SevenNet-l3i5 (machine-learned potential) predicts that Zr2Ti2Fe2As3 [P1] has a formation energy from the elements of -0.77 eV/atom.
hybrid DFT (HSE06) predicts that cubic intermetallic PuGa3 [Pm-3m] has a volume of 19.2 Å³/atom.
DFT (r2SCAN) gives monoclinic Sr2GeTe4 [P21/m] (at the lattice parameters of Ba2GeTe4) a ⟨dNN⟩ of 2.827 Å and an average distance from the Sr site to its 6 nearest neighbors of 3.525 Å.
DFT (PBEsol) predicts that cubic titanium zinc carbide (Ti6Zn2C) [Fm-3m] has a formation energy from the elements of -0.30 eV/atom.